GaPSe2S2 [P222] was studied in r²SCAN+rVV10, where its hole effective mass along a equals 0.83 m_e, its effective hole mass along the crystallographic c axis equals 1.8 m_e and its hole mass along the b-axis equals 2.4 m_e.
Sr3Mn2TaO9 [P-3m1] was studied in r²SCAN+U, where its hole eff. mass (ab plane) equals 0.49 m_e and its effective hole mass along the crystallographic c axis equals 0.40 m_e.